| compound | symmetry | case | functional | remark | result |
|---|---|---|---|---|---|
| tetragonal lithium magnesium hydride LiMgH2 | P4/mmm | - | DFT (PBEsol) | - | density of states N(E) averaged over approximately EF ± 0.2 eV 0.215 states/eV per atom; average Fermi velocity 6.467 10⁵ m/s |
| monoclinic Hf2VS3Te3 | Cm | - | rev-vdW-DF2 | doubtful | density of states N(E) averaged over approximately EF ± 0.2 eV 0.681 states/eV per atom |
| cubic barium chromium oxide BaCrO3 | Pm-3m | using the BaMoO3 cell parameters | hybrid DFT (HSE06) | - | magnetic moment per atom 0.40 Bohr magnetons per atom |
| orthorhombic intermetallic CoFe2 | Fmmm | (001) in-plane biaxial strain of -2% | DFT (PBEsol) | - | magnetic moment per atom 2.26 Bohr magnetons per atom |
| tetragonal intermetallic Cu6InSn | P4/mmm | - | DFT (PBE) | - | lattice parameter along the a axis 3.870 Å; length of lattice vector c 7.766 Å; ρ 8.775 g/cm³; nearest-neighbor distance averaged over all atoms 2.737 Å |
| PdIn | Pm-3m | -1% uniaxial strain along [001] | DFT (PBEsol) | without LO-TO splitting | highest Γ-point phonon frequency 146 1/cm |
| RuVO4 | P-421m | - | DFT (r2SCAN) | doubtful: it includes the strain energy of another functional's geometry | E_f -1.94 eV per atom |
| Ce2SrPbO6 | R3 | -3% biaxial strain in the (11-20) plane | DFT (PBEsol) | - | harmonic average of the effective mass of holes over crystal directions 2.844 m0; strain energy 13.61 meV per atom; average in-plane stress (σxx + σyy)/2 (tensile > 0) -4.412 GPa |
| monoclinic SiGe | Pm | - | DFT (r2SCAN) | doubtful: it includes the strain energy of another functional's geometry | E_f 0.02 eV per atom |
| scandium(III) telluride (Sc2Te3) | - | two-dimensional (2D) nanosheet, εxx = +2%, other strain components zero, x ∥ shortest lattice vector | hybrid DFT (HSE06) | - | valence band maximum below the vacuum level 5.81 eV |
| tetragonal Ta2CN | P4/mmm | - | DFT (PBE) | - | density of states N(E) averaged over approximately EF ± 0.2 eV 0.363 states/eV per atom; average Fermi velocity 9.679 10⁵ m/s |
| MgZnCl4 | P-4m2 | +2% uniaxial strain along [110] | PET-MAD-S 1.6+D3(BJ) (machine-learned potential) | - | mean atomic volume 24.6 Å3/atom |